DFT results

r²SCAN predicts that an O atom (bonded to 1 Ga and 1 Zn; to 1 In, 1 Ga and 1 Zn without the defect; 1.47 Å from the defect) at interstitial H (charge -1; as a hydroxyl; nearest metals Ga at 2.2 Å, In at 2.6 Å, In at 2.6 Å, Zn at 2.9 Å and In at 3.4 Å) in amorphous InGaZnO$_{4}$ quenched at 270 K/ps (remark: not checked against measurements; a learned potential made the glass; it may ionize in a larger cell; metals trap two of the electrons, and in HSE06 such forms are almost never as stable as charge +1; without the cell's charged background, about 0.2 eV higher per unit of positive charge; with the core hole its sign may differ) has an initial-state O 1s binding-energy shift (relative to its element's mean in the defect-free film) of -1.12 eV and an initial-state O 1s binding-energy shift (relative to the same atom without the defect) of -0.68 eV.